Calculated properties

When cubic MoGe [P213, cubic] is calculated with r2SCAN, the enthalpy of formation is -0.1 eV atom⁻¹.
When a film of CaS(100) on Ca2Ge(001) is calculated with r2SCAN+rVV10, the interface separation energy is 0.779 J m⁻², the minimum distance across the interface d_min is 2.79 Å and the interface dipole is -0.302 eV.
We ran r2SCAN+rVV10 on Pb(111) bonded to K-terminated KMgF3(001) (remark: this method failed a lab check: a work of adhesion's change between two substrates) and found that its work of interfacial separation per unit area is 0.240 J m⁻², its effective work of adhesion min(W_sep, 2γ_metal) is 0.235 J m⁻² and its equilibrium contact angle is 120 deg.
We ran r2SCAN on the HfO2/Au3Y interface (remark: a learned potential made the glass) and found that its Φm of the separated electrode is 3.40 eV and its work of separation W_sep without relaxation is 2.12 J m⁻².
When a film of Ta2GaC(0001) on W5Si3(101) is calculated with r2SCAN+rVV10, the interface separation energy is 4.86 J m⁻², the minimum distance across the interface d_min is 2.53 Å and the contact potential difference Φ(Ta2GaC) − Φ(W5Si3) is 0.256 eV.
When baddeleyite-type scandium oxyfluoride is calculated with r2SCAN, the enthalpy of formation is -4.1 eV atom⁻¹.
When Ag(110)/1L PdS2 is calculated with r2SCAN+rVV10, the ideal work of separation (unrelaxed) is 0.827 J m⁻², the interfacial separation d_int is 2.31 Å, the contact work function is 4.23 eV and the sheet-induced vacuum level shift is 0.198 eV.
We ran r2SCAN+rVV10 on a film of NdZn(110) on AlAs(110) and found that its minimum distance across the interface d_min is 2.60 Å and its interface dipole is -1.04 eV.
When a film of SrS(100) on NbRuSb(100) is calculated with r2SCAN+rVV10, the interface separation energy is 1.40 J m⁻², the minimum distance across the interface d_min is 2.64 Å and the interface dipole is -1.89 eV.
When ScTaO4(010)/AlF3(01-12) is calculated with r2SCAN+rVV10 with HSE06 band edges, the ΔEv (ScTaO4 relative to AlF3) is 2.33 eV and the ΔEc (ScTaO4 relative to AlF3) is -2.62 eV.
When a WSe2/Mo0.75W0.25Te2 heterobilayer is calculated with HSE06 with r2SCAN's spin-orbit shift, the calculated band gap Eg of Mo0.75W0.25Te2 is 1.33 eV and the calculated band gap Eg of WSe2 is 1.72 eV.
We ran r2SCAN+rVV10 with HSE06 band edges on Ta2C(0001)/Ca2Al2O5(110) (remark: this method failed a lab check: a barrier's change between two metals on one substrate) and found that its ΦBn is 3.59 eV and its ΦBp is 1.70 eV.
We ran r2SCAN+rVV10 with HSE06 band edges on CaF2(111)/Si2N2O(010) and found that its ΔEv (CaF2 relative to Si2N2O) is -3.87 eV and its ΔEc (CaF2 relative to Si2N2O) is -1.03 eV.
We ran r2SCAN on the ZrO2/Be3Co interface (remark: a learned potential made the glass) and found that its Φm of the separated electrode is 3.97 eV and its work of separation W_sep without relaxation is 3.18 J m⁻².
We ran r2SCAN+rVV10 on a film of rhombohedral GeTe(11-20) on RbCl(100), lattice match 2 and found that its interface separation energy is 0.196 J m⁻², its minimum distance across the interface d_min is 3.52 Å and its interface dipole is 0.0673 eV.
We ran r2SCAN+rVV10 on R-3m SnSb2Te4(0001) on I-42d CuGaS2(110) and found that its interface separation energy is 0.275 J m⁻², its minimum distance across the interface d_min is 2.81 Å and its interface dipole is -0.700 eV.
We ran r2SCAN+rVV10 on Rh(111) bonded to SrHfO3(001) (remark: this method failed a lab check: a work of adhesion's change between two substrates) and found that its work of interfacial separation per unit area is 1.58 J m⁻², its effective work of adhesion min(W_sep, 2γ_metal) is 1.58 J m⁻² and its equilibrium contact angle is 114 deg.
We ran r2SCAN+rVV10 with HSE06 band edges on Ba3GeO(010)/SrTiO3(100) and found that its ΔEv (Ba3GeO relative to SrTiO3) is 3.06 eV and its ΔEc (Ba3GeO relative to SrTiO3) is 0.302 eV.
We ran r2SCAN+rVV10 on a film of Rb2TeCl6(100) on HfO2(010) (Pbca) and found that its interface separation energy is 0.465 J m⁻², its minimum distance across the interface d_min is 2.66 Å and its interface dipole is -2.53 eV.
When a film of YB2(10-11) on SiO2(001) (I-42d) is calculated with r2SCAN+rVV10, the minimum distance across the interface d_min is 1.48 Å.
We ran r2SCAN+rVV10 with HSE06 band edges on Mg(0001)/1L SnSe2 (remark: the sheet didn't stay whole; this method failed a lab check: a barrier's change between two contacts, against spectra) and found that its ΦBn is -0.278 eV and its ΦBp is 1.71 eV.
When a film of Tl2PtCl6(110) on BaSnO3(110) is calculated with r2SCAN+rVV10, the interface separation energy is 0.375 J m⁻², the minimum distance across the interface d_min is 2.47 Å and the interface dipole is 0.290 eV.
When Cu3Au(111) bonded to NbC(001) is calculated with r2SCAN+rVV10, the work of interfacial separation per unit area is 2.11 J m⁻², the effective work of adhesion min(W_sep, 2γ_metal) is 2.11 J m⁻², the equilibrium contact angle is 72.9 deg and the equilibrium interface separation deq is 2.29 Å.
When a film of CuAl2(101) on K2HgO2(001) is calculated with r2SCAN+rVV10, the minimum distance across the interface d_min is 3.29 Å and the interface dipole is 1.66 eV.